Computed values

## slab model of the orthorhombic Pca21 ZrO2 (110) surface (free-standing, 10 cation layers), bulk P ∥ c, clean slab
PBEsol on r2SCAN+rVV10 geometries results
remark: not checked against measurements
specific surface energy (mean of both faces): 1.53 J/m2
E − E(bulk monoclinic P21/c): 406.9 meV per cation
parent-crystal ΔE vs. bulk monoclinic (P21/c): 52.3 meV per cation
absolute vacuum-level difference between the two surfaces: 0.01 eV

## freestanding (100)-oriented monoclinic HfO2 (P21/c) thin film with a thickness of 6 cation layers, ε∥ = -1.5% (biaxial), no surface passivation
one-shot HSE06 on r2SCAN+rVV10 orbitals and geometries results
remark: not checked against measurements
specific surface energy (mean of both faces, relative to the equally strained crystal): 1.88 J/m2
ΔE vs. unstrained bulk m-phase (P21/c): 538.6 meV per cation
excess energy of the equally strained parent bulk over the zero-strain bulk monoclinic polymorph (P21/c): 23.8 meV per cation

## freestanding (001)-oriented monoclinic Hf0.5Zr0.5O2 (P21/c) thin film with a thickness of 3 cation layers, plane-by-plane Hf/Zr ordering, uncovered surfaces
HSE06 on r2SCAN+rVV10 geometries results
remark: not checked against measurements; it may have no barrier to the lower form; only metastable
specific surface energy (mean of both faces): 1.74 J/m2
E − E(bulk monoclinic P21/c): 960.9 meV per cation
absolute vacuum-level difference between the two surfaces: 0.28 eV